DFT results

crystal; space group; case; method; remark; result
hydroxylated α-Al2O3(0001) surface bearing 15.3 bridging OH per nm²; -; "reaction O-H* + O-B(OH)2* → (O)2B(OH)* + H2O (condensation; following O-H* + BCl3 → O-BCl2* + HCl and then O-BCl2* + H2O → O-BCl(OH)* + HCl and then O-BCl(OH)* + H2O → O-B(OH)2* + HCl; the grafted B is bonded to one O of the surface), slab area 1.37 nm² per cell"; r2SCAN+rVV10; "not checked against measurements; includes a rearrangement after desorption"; desorption energy E_des of the gaseous product -0.13 eV
beta-Si3N4; P63/m; Hf on Si's site next to interstitial O, charge 0, atom: O with 1 N at 1.49 Å and 1 Hf at 2.03 Å, part of the defect; PBEsol ΔSCF on r2SCAN geometries; such values missed their lab check; O 1s XPS chemical shift vs. O on the N site (q = +1) -2.49 eV